Calculated properties

We ran DD-RSH-CAM on Cu vacancy in CuZn2AlS4 (I-42m) and found that its trap level Et − Ev (0/1-) is 1.22 eV and its trap depth Ec − Et (0/1-) is 2.72 eV.